Calculated properties

Formula & Space group & Theory & Remark & Energy of formation [eV/atom] \\
\hline
NaBe$_{4}$As$_{2}$P & C2/m, monoclinic & TM & - & -0.22 \\
Mg$_{2}$Zn$_{3}$SSe$_{4}$ & R3m, rhombohedral & HSE06 & - & -1.08 \\
Fe$_{5}$Al$_{2}$ & R$\bar{3}$m, rhombohedral & PBEsol & - & -0.22 \\
Ti2Co4AgIr & P4/mmm & MACE-MPA-0 (machine-learned potential) & - & -0.20 \\
Hf$_{4}$SnBN$_{4}$ & I4/m, tetragonal & LDA & doubtful: it includes the strain energy of another functional's geometry & -1.33 \\
WNb$_{2}$S$_{6}$ & P$\bar{6}$m2, hexagonal & rev-vdW-DF2 & - & -1.11 \\
CdGaSbS & R3m, rhombohedral & HSE06 & - & -0.49 \\
BaLaAlO$_{4}$ & I4mm, tetragonal & vdW-DF-cx & - & -3.46 \\